Compound	Space group	System	Functional	Surface energy per unit area [J m-2]
CdZn4SeTe4	Imm2	(100) slab, 8.6 Å slab	PET-OMat-S (machine-learned potential)	0.23